DFT results

Crystal & Case & Method & Remark & Result \\
\hline
an isolated pair of neutral Br and Ag atoms & lowest electronic state found, classical scattering by the repulsive part of the potential, Br striking Ag at rest, by laboratory energy & scalar-relativistic r²SCAN & not checked against measurements & nuclear stopping cross section per target atom at a projectile energy of 174 eV 389 eV Å²; nuclear stopping cross section per target atom at a projectile energy of 522 eV 760 eV Å²; nuclear stopping cross section per target atom at a projectile energy of 1741 eV 1430 eV Å²; nuclear stopping cross section per target atom at a projectile energy of 5222 eV 2230 eV Å² \\
an isolated pair of neutral Br and Ba atoms & lowest electronic state found, classical scattering by the repulsive part of the potential, Br striking Ba at rest, by laboratory energy & scalar-relativistic r²SCAN & not checked against measurements & nuclear stopping cross section per target atom at a projectile energy of 158 eV 419 eV Å²; nuclear stopping cross section per target atom at a projectile energy of 475 eV 759 eV Å²; nuclear stopping cross section per target atom at a projectile energy of 1582 eV 1350 eV Å²; nuclear stopping cross section per target atom at a projectile energy of 4746 eV 2120 eV Å² \\
silicon–indium neutral-atom pair in isolation & projectile: In, target: Si at rest, energy: lab frame, scattering: classical, potential: repulsive part, state: lowest found & scalar-relativistic r²SCAN & not checked against measurements & nuclear stopping cross section per target atom at a projectile energy of 509 eV 614 eV Å²; nuclear stopping cross section per target atom at a projectile energy of 1526 eV 1130 eV Å²; nuclear stopping cross section per target atom at a projectile energy of 5088 eV 1940 eV Å²; nuclear stopping cross section per target atom at a projectile energy of 15265 eV 2770 eV Å² \\
copper–krypton neutral-atom pair in isolation & projectile: Kr, target: Cu at rest, energy: lab frame, scattering: classical, potential: repulsive part, state: lowest found & scalar-relativistic r²SCAN & not checked against measurements & nuclear stopping cross section per target atom at a projectile energy of 232 eV 429 eV Å²; nuclear stopping cross section per target atom at a projectile energy of 696 eV 810 eV Å²; nuclear stopping cross section per target atom at a projectile energy of 2319 eV 1530 eV Å²; nuclear stopping cross section per target atom at a projectile energy of 6956 eV 2360 eV Å² \\
chlorine–palladium neutral-atom pair in isolation & projectile: Pd, target: Cl at rest, energy: lab frame, scattering: classical, potential: repulsive part, state: lowest found & scalar-relativistic r²SCAN & not checked against measurements & nuclear stopping cross section per target atom at a projectile energy of 400 eV 559 eV Å²; nuclear stopping cross section per target atom at a projectile energy of 1201 eV 1060 eV Å²; nuclear stopping cross section per target atom at a projectile energy of 4002 eV 1900 eV Å²; nuclear stopping cross section per target atom at a projectile energy of 12006 eV 2780 eV Å² \\
aluminum–tungsten neutral-atom pair in isolation & projectile: Al, target: W at rest, energy: lab frame, scattering: classical, potential: repulsive part, state: lowest found & scalar-relativistic r²SCAN & not checked against measurements & nuclear stopping cross section per target atom at a projectile energy of 115 eV 99.7 eV Å²; nuclear stopping cross section per target atom at a projectile energy of 344 eV 181 eV Å²; nuclear stopping cross section per target atom at a projectile energy of 1147 eV 308 eV Å²; nuclear stopping cross section per target atom at a projectile energy of 3440 eV 468 eV Å² \\
gallium–arsenic neutral-atom pair in isolation & projectile: Ga, target: As at rest, energy: lab frame, scattering: classical, potential: repulsive part, state: lowest found & scalar-relativistic r²SCAN & not checked against measurements & nuclear stopping cross section per target atom at a projectile energy of 193 eV 354 eV Å²; nuclear stopping cross section per target atom at a projectile energy of 579 eV 677 eV Å²; nuclear stopping cross section per target atom at a projectile energy of 1931 eV 1280 eV Å²; nuclear stopping cross section per target atom at a projectile energy of 5792 eV 1960 eV Å² \\
an isolated pair of neutral Ba atoms & lowest electronic state found, classical scattering by the repulsive part of the potential, Ba striking Ba at rest, by laboratory energy & scalar-relativistic r²SCAN & not checked against measurements & nuclear stopping cross section per target atom at a projectile energy of 200 eV 696 eV Å²; nuclear stopping cross section per target atom at a projectile energy of 600 eV 1250 eV Å²; nuclear stopping cross section per target atom at a projectile energy of 2000 eV 2200 eV Å²; nuclear stopping cross section per target atom at a projectile energy of 6000 eV 3460 eV Å² \\
carbon–tantalum neutral-atom pair in isolation & projectile: C, target: Ta at rest, energy: lab frame, scattering: classical, potential: repulsive part, state: lowest found & scalar-relativistic r²SCAN & not checked against measurements & nuclear stopping cross section per target atom at a projectile energy of 107 eV 31.9 eV Å²; nuclear stopping cross section per target atom at a projectile energy of 320 eV 58.3 eV Å²; nuclear stopping cross section per target atom at a projectile energy of 1066 eV 97.1 eV Å²; nuclear stopping cross section per target atom at a projectile energy of 3199 eV 136 eV Å² \\
lithium–bismuth neutral-atom pair in isolation & projectile: Bi, target: Li at rest, energy: lab frame, scattering: classical, potential: repulsive part, state: lowest found & scalar-relativistic r²SCAN & not checked against measurements & nuclear stopping cross section per target atom at a projectile energy of 3111 eV 483 eV Å²; nuclear stopping cross section per target atom at a projectile energy of 9334 eV 777 eV Å²; nuclear stopping cross section per target atom at a projectile energy of 31112 eV 1130 eV Å²; nuclear stopping cross section per target atom at a projectile energy of 93337 eV 1420 eV Å² \\
pair of neutral Al atoms in vacuum & lowest electronic state found, classical scattering by the repulsive part of the potential, Al striking Al at rest, by laboratory energy & scalar-relativistic r²SCAN & not checked against measurements & nuclear stopping cross section per target atom at a projectile energy of 200 eV 258 eV Å²; nuclear stopping cross section per target atom at a projectile energy of 600 eV 416 eV Å²; nuclear stopping cross section per target atom at a projectile energy of 2000 eV 608 eV Å²; nuclear stopping cross section per target atom at a projectile energy of 6000 eV 716 eV Å² \\
an isolated pair of neutral Mg and Ba atoms & lowest electronic state found, classical scattering by the repulsive part of the potential, Ba striking Mg at rest, by laboratory energy & scalar-relativistic r²SCAN & not checked against measurements & nuclear stopping cross section per target atom at a projectile energy of 665 eV 745 eV Å²; nuclear stopping cross section per target atom at a projectile energy of 1995 eV 1220 eV Å²; nuclear stopping cross section per target atom at a projectile energy of 6650 eV 2020 eV Å²; nuclear stopping cross section per target atom at a projectile energy of 19950 eV 2840 eV Å² \\
arsenic–hafnium neutral-atom pair in isolation & projectile: As, target: Hf at rest, energy: lab frame, scattering: classical, potential: repulsive part, state: lowest found & scalar-relativistic r²SCAN & not checked against measurements & nuclear stopping cross section per target atom at a projectile energy of 142 eV 275 eV Å²; nuclear stopping cross section per target atom at a projectile energy of 426 eV 527 eV Å²; nuclear stopping cross section per target atom at a projectile energy of 1420 eV 991 eV Å²; nuclear stopping cross section per target atom at a projectile energy of 4259 eV 1670 eV Å² \\
an isolated pair of neutral F and Tc atoms & lowest electronic state found, classical scattering by the repulsive part of the potential, F striking Tc at rest, by laboratory energy & scalar-relativistic r²SCAN & not checked against measurements & nuclear stopping cross section per target atom at a projectile energy of 119 eV 86.7 eV Å²; nuclear stopping cross section per target atom at a projectile energy of 358 eV 159 eV Å²; nuclear stopping cross section per target atom at a projectile energy of 1194 eV 278 eV Å²; nuclear stopping cross section per target atom at a projectile energy of 3582 eV 384 eV Å² \\
argon–arsenic neutral-atom pair in isolation & projectile: Ar, target: As at rest, energy: lab frame, scattering: classical, potential: repulsive part, state: lowest found & scalar-relativistic r²SCAN & not checked against measurements & nuclear stopping cross section per target atom at a projectile energy of 153 eV 268 eV Å²; nuclear stopping cross section per target atom at a projectile energy of 460 eV 463 eV Å²; nuclear stopping cross section per target atom at a projectile energy of 1533 eV 754 eV Å²; nuclear stopping cross section per target atom at a projectile energy of 4600 eV 1100 eV Å² \\
an isolated pair of neutral O and Bi atoms & lowest electronic state found, classical scattering by the repulsive part of the potential, O striking Bi at rest, by laboratory energy & scalar-relativistic r²SCAN & not checked against measurements & nuclear stopping cross section per target atom at a projectile energy of 108 eV 48.6 eV Å²; nuclear stopping cross section per target atom at a projectile energy of 323 eV 88.1 eV Å²; nuclear stopping cross section per target atom at a projectile energy of 1077 eV 149 eV Å²; nuclear stopping cross section per target atom at a projectile energy of 3230 eV 215 eV Å² \\